Simulation summary

| compound | space group | theory | refr. index | birefringence Δn |
|---|---|---|---|---|
| BiTa3O9 | P21/m | r2SCAN, of the electrons alone, at long wavelengths | 2.347 | 0.149 |